According to GGA-PBEsol, a neutral As-site vacancy (next to 3 Al and 1 In) in AlInAsSb in R3m (32-atom cell, from the pure elements) has an E_form of 2.92 eV.
According to r²SCAN, the (10-10) surface plane of Zn2Ni2Ge in P-3m1 (6.8 Å film) has a surface energy per unit area of 1.73 J m-2.